Calculated properties

| compound | symmetry | functional | result |
|---|---|---|---|
| HfSbTe4 | C2 | r2SCAN+D3(BJ) | electronic density of states near the Fermi level (within about 0.4 eV) 0.453 states/eV per atom; energy difference ΔE with respect to the C2/m arrangement having 67% dissimilar-atom pairs 3.655 meV atom⁻¹ |
| Ru2CoAgAl6 | Amm2 | r2SCAN+SOC | electronic density of states near the Fermi level (within about 0.2 eV) 0.352 states/eV per atom |
| Hf2OsAl3 | P6_3/mmc | AM05 | electronic density of states near the Fermi level (within about 0.4 eV) 0.643 states/eV per atom |
| GaAl3P3Bi | R3m | HSE06 | ΔH_f -0.4 eV/atom |